[transition-state theory on r²SCAN+rVV10] amorphous SiO₂ film surface with an areal OH density of 4.1/nm², tetrakis(dimethylamido)hafnium adsorbed on a full inhibitor layer of trimethoxy(propyl)silane (bound by Si(nPr)(OMe)3 + H* → SiC5H13O2* + CH4O; 2.8 per nm²), less one molecule per cell,, supercell area of 1.45 nm² (remark: not checked against measurements; one patch of a glass that a learned potential made; the slab has a lower form; with estimated vibrations): Arrhenius activation energy of molecular desorption (250 °C) = 0.78 eV, log10 of the prefactor of molecular desorption in s⁻¹ (250 °C) = 19.1, log10 of the rate constant of molecular desorption in s⁻¹ (150 °C) = 9.8, log10 of the rate constant of molecular desorption in s⁻¹ (250 °C) = 11.6, log10 of the rate constant of molecular desorption in s⁻¹ (350 °C) = 12.8